Computed values

Calculations on CoWTiNb [P4mm] with LDA yield a density of states within about 0.4 eV of the Fermi level of 0.923 states/eV per atom.

Calculations on Pt<sub>2</sub>TaMg [P4/mmm] with GGA-PBEsol yield a formation energy of -0.75 eV/atom.

Calculations on MgSrBa<sub>2</sub>Se<sub>2</sub>S<sub>2</sub> [Pm] (1 + 1 superlattice) with MACE-MPA-0 (machine-learned potential) yield a formation energy of -1.79 eV/atom.

With SevenNet-0 (machine-learned potential), we obtain for SnNiSr [C2/m] a volume of 25.1 Å³/atom.

Calculations on TiWMn [I4mm] with LDA yield a calculated band gap of 0.00 eV.

Calculations on Ca2MgBeSb2H2 [P3m1] (1 + 1 superlattice) with GGA-PBEsol yield a bulk modulus of 45 GPa.

Calculations on Ir<sub>6</sub>TiZr [R-3m] (2 + 2 superlattice) with GGA-PBEsol yield a density of states within about 0.4 eV of the Fermi level of 0.721 states/eV per atom.

Calculations on Cu3Au-type PbPt<sub>3</sub> with rMS-RPBEl (remark: doubtful: it includes the strain energy of another functional's geometry) yield a formation energy of -0.04 eV/atom.

With AM05, we obtain for β-Ti3Au [Pm-3n] a density of states within about 0.4 eV of the Fermi level of 1.103 states/eV per atom.

Calculations on MgCu2SnSe4 [P-42m] with LDA yield a density of states within about 0.4 eV of the Fermi level of 0.204 states/eV per atom.

Calculations on 4H-zinc(II) selenide [P6<sub>3</sub>mc] with HSE06@PBE yield a calculated band gap of 2.32 eV. In experiments on ZnSe (F-43m), the band gap is 2.67 eV (300 K, direct).

With GAM, we obtain for Ag<sub>2</sub>Au<sub>8</sub>NbTa [P4/mmm] (2 + 2 superlattice) a formation energy of 0.04 eV/atom.

Calculations on AlWNbTa [P4/mmm] (2 + 2 superlattice) with r²SCAN yield a density of 11.94 g/cm³, a mean distance to the nearest neighbour of 2.796 Å, a lattice constant a of 3.336 Å, a lattice constant c of 12.11 Å, a mean distance from Ta to its 14 nearest neighbours of 2.985 Å and a mean distance from Nb to its 14 nearest neighbours of 2.990 Å.

With SCAN, we obtain for Ag<sub>2</sub>Pd<sub>2</sub>Rh<sub>2</sub>ZrHf [Pmmm] (1 + 1 superlattice) a density of states within about 0.4 eV of the Fermi level of 0.265 states/eV per atom.

With PET-OMAD-S+D3(BJ) (machine-learned potential), we obtain for GaAlAg<sub>2</sub>S<sub>4</sub> [I-4] (1 + 1 superlattice) a bulk modulus of 77 GPa.

With MACE-MPA-0 (machine-learned potential), we obtain for AuCuAgI<sub>2</sub>Br<sub>2</sub> [P-4] (2 + 2 superlattice) (remark: doubtful: it relaxed to a cell whose proportions differ from the given one's by over 8%) a shear modulus (Hill average) of 4.58 GPa, a Young's modulus (Hill average) of 12.01 GPa, a Poisson's ratio (Hill average) of 0.311, a longitudinal speed of sound in a polycrystal of 1.725 km/s, a transverse speed of sound in a polycrystal of 0.903 km/s and an elastic Debye temperature of 93.74 K.